Calculated properties

According to r2SCAN, hexagonal Ir₂Si₃ (space group P6₃/mmc) has an Ir 5d projected DOS at the Fermi level (states/eV per Ir atom) of 0.27 and a Si 3p projected DOS at the Fermi level (states/eV per Si atom) of 0.24.
At the r2SCAN level, rhombohedral Ba₂RuCuGa₆ (space group R-3m) shows a Ba 5d projected DOS at the Fermi level (states/eV per Ba atom) of 0.29, a Ru 4d projected DOS at the Fermi level (states/eV per Ru atom) of 1.14, a Cu 3d projected DOS at the Fermi level (states/eV per Cu atom) of 0.12, a Ga 4s projected DOS at the Fermi level (states/eV per Ga atom) of 0.049 and a Ga 4p projected DOS at the Fermi level (states/eV per Ga atom) of 0.35.
According to r2SCAN, tetragonal NiAu₄Zn₅ (space group P4/mmm) has a Ni 3d projected DOS at the Fermi level (states/eV per Ni atom) of 0.63, an Au 5d projected DOS at the Fermi level (states/eV per Au atom) of 0.059 and a Zn 3d projected DOS at the Fermi level (states/eV per Zn atom) of 0.006.
According to r2SCAN+rVV10, orthorhombic Ba₂PdUS₅ (space group Cmc2₁) has a Ba 5d projected DOS at the Fermi level (states/eV per Ba atom) of 0.060, a Pd 4d projected DOS at the Fermi level (states/eV per Pd atom) of 0.88, a U 6d projected DOS at the Fermi level (states/eV per U atom) of 0.15, a U 5f projected DOS at the Fermi level (states/eV per U atom) of 1.46 and a S 3p projected DOS at the Fermi level (states/eV per S atom) of 0.24.
At the r2SCAN level, tetragonal YSc₄Pd₅ (space group P4/mmm) shows an Y 4d projected DOS at the Fermi level (states/eV per Y atom) of 0.60, a Sc 3d projected DOS at the Fermi level (states/eV per Sc atom) of 0.61 and a Pd 4d projected DOS at the Fermi level (states/eV per Pd atom) of 0.14.
According to r2SCAN, Sc3RhPdGa3Ge (space group P-6) has a Ge 4p projected DOS at the Fermi level (states/eV per Ge atom) of 0.14.
At the r2SCAN+U level, Sr3Ti2O6 (space group Immm) shows a Sr 4d projected DOS at the Fermi level (states/eV per Sr atom) of 0.027, a Ti 3d projected DOS at the Fermi level (states/eV per Ti atom) of 0.48 and an O 2p projected DOS at the Fermi level (states/eV per O atom) of 0.031.
According to r2SCAN, monoclinic Y₄CS (space group P2/m) has an Y 4d projected DOS at the Fermi level (states/eV per Y atom) of 0.50, a C 2p projected DOS at the Fermi level (states/eV per C atom) of 0.071 and a S 3p projected DOS at the Fermi level (states/eV per S atom) of 0.023.
At the r2SCAN+U level, trigonal LaCoRuO₆ (space group P312) shows a La 5d projected DOS at the Fermi level (states/eV per La atom) of 0.071, a La 4f projected DOS at the Fermi level (states/eV per La atom) of 0.042, a Co 3d projected DOS at the Fermi level (states/eV per Co atom) of 0.44, a Ru 4d projected DOS at the Fermi level (states/eV per Ru atom) of 1.14 and an O 2p projected DOS at the Fermi level (states/eV per O atom) of 0.32.
According to r2SCAN+rVV10, tetragonal HgBiSb (space group I4mm) has a Hg 5d projected DOS at the Fermi level (states/eV per Hg atom) of 0.005, a Bi 6s projected DOS at the Fermi level (states/eV per Bi atom) of 0.037, a Bi 6p projected DOS at the Fermi level (states/eV per Bi atom) of 0.37, a Sb 5s projected DOS at the Fermi level (states/eV per Sb atom) of 0.042 and a Sb 5p projected DOS at the Fermi level (states/eV per Sb atom) of 0.46.
According to r2SCAN, orthorhombic CaV₃Sb₄ (space group Fmmm) has a Ca 3d projected DOS at the Fermi level (states/eV per Ca atom) of 0.15, a V 3d projected DOS at the Fermi level (states/eV per V atom) of 0.81, a Sb 5s projected DOS at the Fermi level (states/eV per Sb atom) of 0.012 and a Sb 5p projected DOS at the Fermi level (states/eV per Sb atom) of 0.17.
According to r2SCAN+rVV10, monoclinic Ba₆Sb₂AsTe (space group P2₁/c) has a Ba 5d projected DOS at the Fermi level (states/eV per Ba atom) of 0.32, a Sb 5s projected DOS at the Fermi level (states/eV per Sb atom) of 0.008, a Sb 5p projected DOS at the Fermi level (states/eV per Sb atom) of 0.053, an As 4s projected DOS at the Fermi level (states/eV per As atom) of 0.009, an As 4p projected DOS at the Fermi level (states/eV per As atom) of 0.051 and a Te 5s projected DOS at the Fermi level (states/eV per Te atom) of 0.008.
According to r2SCAN, tetragonal Pt₁₂Ga₃Sn (space group P4/mmm) has a Pt 5d projected DOS at the Fermi level (states/eV per Pt atom) of 0.71, a Ga 4s projected DOS at the Fermi level (states/eV per Ga atom) of 0.020, a Ga 4p projected DOS at the Fermi level (states/eV per Ga atom) of 0.021, a Sn 5s projected DOS at the Fermi level (states/eV per Sn atom) of 0.007 and a Sn 5p projected DOS at the Fermi level (states/eV per Sn atom) of 0.023.
At the r2SCAN level, triclinic CoNi₂Pt₆ (space group P-1) shows a Co 3d projected DOS at the Fermi level (states/eV per Co atom) of 0.89, a Ni 3d projected DOS at the Fermi level (states/eV per Ni atom) of 1.19 and a Pt 5d projected DOS at the Fermi level (states/eV per Pt atom) of 0.73.
At the r2SCAN level, orthorhombic Sc₃Ta₃Ru₁₀B₄ (space group Amm2) shows a Sc 3d projected DOS at the Fermi level (states/eV per Sc atom) of 0.46, a Ta 5d projected DOS at the Fermi level (states/eV per Ta atom) of 0.42, a Ru 4d projected DOS at the Fermi level (states/eV per Ru atom) of 0.68 and a B 2p projected DOS at the Fermi level (states/eV per B atom) of 0.23.
At the r2SCAN level, YbRhO3 (space group Cmcm) shows an Yb 5d projected DOS at the Fermi level (states/eV per Yb atom) of 0.027, an Yb 4f projected DOS at the Fermi level (states/eV per Yb atom) of 1.90, a Rh 4d projected DOS at the Fermi level (states/eV per Rh atom) of 0.52 and an O 2p projected DOS at the Fermi level (states/eV per O atom) of 0.11.
At the r2SCAN+rVV10 level, orthorhombic CeYbPo₃ (space group Cmcm) shows a Ce 5d projected DOS at the Fermi level (states/eV per Ce atom) of 0.096, a Ce 4f projected DOS at the Fermi level (states/eV per Ce atom) of 1.92, an Yb 5d projected DOS at the Fermi level (states/eV per Yb atom) of 0.11, an Yb 4f projected DOS at the Fermi level (states/eV per Yb atom) of 2.70 and a Po 6p projected DOS at the Fermi level (states/eV per Po atom) of 0.35.
According to r2SCAN, cubic Y₂MgIn (space group Fm-3m) has an Y 4d projected DOS at the Fermi level (states/eV per Y atom) of 1.09, an In 5s projected DOS at the Fermi level (states/eV per In atom) of 0.009 and an In 5p projected DOS at the Fermi level (states/eV per In atom) of 0.052.
At the r2SCAN level, orthorhombic Ca₂Pt₂Au (space group Immm) shows a Ca 3d projected DOS at the Fermi level (states/eV per Ca atom) of 0.16, a Pt 5d projected DOS at the Fermi level (states/eV per Pt atom) of 0.24 and an Au 5d projected DOS at the Fermi level (states/eV per Au atom) of 0.11.
According to r2SCAN, orthorhombic Zr₃Ag₄Zn₂ (space group Cccm) has a Zr 4d projected DOS at the Fermi level (states/eV per Zr atom) of 0.69, an Ag 4d projected DOS at the Fermi level (states/eV per Ag atom) of 0.037 and a Zn 3d projected DOS at the Fermi level (states/eV per Zn atom) of 0.007.
According to r2SCAN, TiV2Pd (space group Ama2) has a Ti 3d projected DOS at the Fermi level (states/eV per Ti atom) of 0.78, a V 3d projected DOS at the Fermi level (states/eV per V atom) of 0.98 and a Pd 4d projected DOS at the Fermi level (states/eV per Pd atom) of 0.25.
At the r2SCAN level, tetragonal ordered Sr₂.₅Ca₀.₅Zn₂ (space group P4/mmm) shows a Sr 4d projected DOS at the Fermi level (states/eV per Sr atom) of 0.85, a Ca 3d projected DOS at the Fermi level (states/eV per Ca atom) of 0.73 and a Zn 3d projected DOS at the Fermi level (states/eV per Zn atom) of 0.005.
According to r2SCAN, trigonal Y₃SnCN (space group P-3m1) has an Y 4d projected DOS at the Fermi level (states/eV per Y atom) of 0.31, a Sn 5s projected DOS at the Fermi level (states/eV per Sn atom) of 0.036, a Sn 5p projected DOS at the Fermi level (states/eV per Sn atom) of 0.31, a C 2p projected DOS at the Fermi level (states/eV per C atom) of 0.59 and a N 2p projected DOS at the Fermi level (states/eV per N atom) of 0.019.
At the r2SCAN+rVV10 level, rhombohedral Y₂SiTe (space group R-3m) shows an Y 4d projected DOS at the Fermi level (states/eV per Y atom) of 0.14, a Si 3p projected DOS at the Fermi level (states/eV per Si atom) of 0.13, a Te 5s projected DOS at the Fermi level (states/eV per Te atom) of 0.001 and a Te 5p projected DOS at the Fermi level (states/eV per Te atom) of 0.058.
According to r2SCAN, tetragonal PrNi₂Sb₂ (space group I4/mmm) has a Pr 5d projected DOS at the Fermi level (states/eV per Pr atom) of 0.46, a Ni 3d projected DOS at the Fermi level (states/eV per Ni atom) of 0.38, a Sb 5s projected DOS at the Fermi level (states/eV per Sb atom) of 0.020 and a Sb 5p projected DOS at the Fermi level (states/eV per Sb atom) of 0.20.
According to r2SCAN, orthorhombic Ta₃Rh₃Pd₂ (space group Pmmm) has a Ta 5d projected DOS at the Fermi level (states/eV per Ta atom) of 0.87, a Rh 4d projected DOS at the Fermi level (states/eV per Rh atom) of 0.66 and a Pd 4d projected DOS at the Fermi level (states/eV per Pd atom) of 0.34.
At the r2SCAN level, tetragonal Ti₅RuRh₄ (space group P4/mmm) shows a Ti 3d projected DOS at the Fermi level (states/eV per Ti atom) of 1.13, a Ru 4d projected DOS at the Fermi level (states/eV per Ru atom) of 0.30 and a Rh 4d projected DOS at the Fermi level (states/eV per Rh atom) of 0.73.
According to r2SCAN, orthorhombic HfTiN (space group Pmn2₁) has a Hf 5d projected DOS at the Fermi level (states/eV per Hf atom) of 0.43, a Ti 3d projected DOS at the Fermi level (states/eV per Ti atom) of 0.73 and a N 2p projected DOS at the Fermi level (states/eV per N atom) of 0.071.
According to r2SCAN, rhombohedral Y₂Co₅Ga₂ (space group R-3m) has an Y 4d projected DOS at the Fermi level (states/eV per Y atom) of 0.39, a Co 3d projected DOS at the Fermi level (states/eV per Co atom) of 0.71, a Ga 4s projected DOS at the Fermi level (states/eV per Ga atom) of 0.032 and a Ga 4p projected DOS at the Fermi level (states/eV per Ga atom) of 0.22.
At the r2SCAN level, orthorhombic NiIrVS₄ (space group Imma) shows a Ni 3d projected DOS at the Fermi level (states/eV per Ni atom) of 1.02, an Ir 5d projected DOS at the Fermi level (states/eV per Ir atom) of 0.63, a V 3d projected DOS at the Fermi level (states/eV per V atom) of 0.72 and a S 3p projected DOS at the Fermi level (states/eV per S atom) of 0.29.
According to r2SCAN, monoclinic Y₄Co₂Zn₃ (space group P2/m) has an Y 4d projected DOS at the Fermi level (states/eV per Y atom) of 0.73, a Co 3d projected DOS at the Fermi level (states/eV per Co atom) of 0.47 and a Zn 3d projected DOS at the Fermi level (states/eV per Zn atom) of 0.008.
At the r2SCAN level, orthorhombic Nb₃AlB₄ (space group Pmmm) shows a Nb 4d projected DOS at the Fermi level (states/eV per Nb atom) of 1.06, an Al 3p projected DOS at the Fermi level (states/eV per Al atom) of 0.17 and a B 2p projected DOS at the Fermi level (states/eV per B atom) of 0.10.